First-principles data

We ran DFT (PBEsol) on Sb substituting for Si in Y5Si3 (P63/mcm) (1 in 12) and found that its DOS within ~0.4 eV of EF is 0.692 states/eV per atom. When Hf replacing Zr (HfZr) (site 1 of 2) in hexagonal C2SSbZr4 (P-6m2) (1/16 substitution) is calculated with AM05 (remark: doubtful: it includes the strain energy of another functional's geometry), the ΔE_sub is 0.05 eV. We ran HSE06 hybrid DFT on a neutral Fe antisite on the Ta site (FeTa) in cubic Ba2FeO6Ta (Fm-3m) (cell size N_atoms = 40) (remark: not the ground state) and found that its calculated widest DOS gap near the Fermi level EF is 1.399 eV, its calculated ε(lowest unoccupied) − ε(highest occupied) is 1.399 eV, its M_tot per cell is 23 μB and its maximum atom-resolved spin moment is 4.235 μB. When tetragonal CaGeTa (P4/nmm) is calculated with r2SCAN meta-GGA, the atomic volume is 21.9 Å^3/atom. We ran r²SCAN+rVV10 on Mg replacing Pb (MgPb) in plattnerite (O2Pb) (with 12.5% magnesium) and found that its M_tot per cell is 2 μB and its maximum atom-resolved spin moment is 0.282 μB. We ran rVV10 on the neutral Nb vacancy (VNb) in monoclinic HfNbSeTe3 (Pm) (cell size N_atoms = 24) and found that its DOS within ~0.4 eV of EF is 0.531 states/eV per atom. When Zr replacing Hf (ZrHf) in hexagonal Hf2InN (P63/mmc) (1/16 substitution) is calculated with HSE06 hybrid DFT, the ΔE_sub is -0.25 eV. When Cd replacing Hg (CdHg) in a sheet of HgI2 (1/8 substitution) is calculated with DFT (PBEsol), the electron affinity is 4.34 eV. When a neutral Ta antisite on the Nb site (TaNb) (site 2 of 2) in monoclinic C7Nb2Ta4Ti (Cm) (cell size N_atoms = 42) is calculated with DFT-LDA (remark: doubtful), the DOS within ~0.4 eV of EF is 0.344 states/eV per atom. We ran r2SCAN meta-GGA on orthorhombic NiRu4(001) (Immm) (d_slab = 19.6 Å) and found that its mean NN distance is 2.536 Å, its separation of the film's two opposite outermost atomic planes is 18.04 Å and its shortest interatomic distance is 2.461 Å. When Cu5AuSn2 (Amm2) is calculated with PET-OMat-S (machine-learned potential), the isotropic shear modulus μ (Hill approximation) is 27.34 GPa, the isotropic Young's modulus in the Voigt–Reuss–Hill (VRH) scheme is 75.21 GPa and the Voigt-Reuss-Hill Poisson ratio ν_VRH is 0.376. When orthorhombic BaO16Sr11Ti2 (Pmmm) is calculated with CAM-B3LYP, the calculated widest DOS gap near the Fermi level EF is 7.292 eV and the calculated ε(lowest unoccupied) − ε(highest occupied) is 7.292 eV.